According to r²SCAN+rVV10, Sc3TiRh4SbTe3 in P-43m, #215 has a volume of 20.0 Å³ per atom.